Simulation summary

crystal & symmetry & case & functional & remark & result \\
\hline
TiSi5C6 & R3, No. 146 & - & LAK & - & calculated smallest direct gap 2.765 eV \\
Pt4AgTiCu4 & Pmmm & - & PBEsol & without LO-TO splitting & top optical phonon 269 cm-1 \\
ZnNiPtLa & R3m, No. 160 & - & PET-OMat-S (machine-learned potential) & - & energy of formation -0.66 eV/atom \\
TlNaSe2 & R3m, No. 160 & fixed NaInSe2 cell & HSE06 & - & calculated smallest direct gap 0.827 eV \\
AlCdSbSe & R3m, No. 160 & - & PBEsol & doubtful & mean lattice thermal conductivity at 300 K 7.873 W/(m K); lattice thermal conductivity across the c axis at 300 K 8.426 W/(m K); lattice thermal conductivity along the c axis at 300 K 6.766 W/(m K); mean lattice thermal conductivity at 300 K with a single isotope of each element 8.016 W/(m K) \\
InKO2 & P63/mmc, No. 194 & - & HSE06+BSE & - & refractive index at 589 nm with excitons 2.056 \\
BiNa3Se4 & Cmmm, No. 65 & - & r²SCAN & doubtful: it relaxed to a cell whose proportions differ from the given one's by over 8% & energy of formation -0.74 eV/atom \\
Sr2GeN2F2 & P-3m1 & - & r2SCAN+D3(BJ) & - & static permittivity 6.8 \\
Al4PAsSb2 & Pmm2, No. 25 & - & r²SCAN & - & energy of formation -0.43 eV/atom \\
In5AgS4Se4 & P-42m, No. 111 & - & r²SCAN & - & mean electron mass 0.17 m_e \\
Zr5Ta3 & P4/mmm, No. 123 & - & PBEsol & - & bulk modulus 120 GPa \\
Ga2NiBa & R-3m, No. 166 & - & revTPSS & - & density of states within about 0.2 eV of the Fermi level 0.758 states/eV per atom; mean Fermi velocity 4.301 10⁵ m/s \\
PdRhTi4 & P4/mmm, No. 123 & -2% (001) biaxial strain & OFR2 & - & calculated band gap 0.00 eV \\
GaNiTa & I4mm, No. 107 & - & PBEsol & - & elastic Debye temperature 349.9 K \\
Zn2BeCdS4 & R3m, No. 160 & - & LDA & - & hole mass (harmonic mean over directions) 0.499 m_e \\
InTl3Ba4As4 & Cm, No. 8 & - & optPBE-vdW & - & energy of formation -0.78 eV/atom \\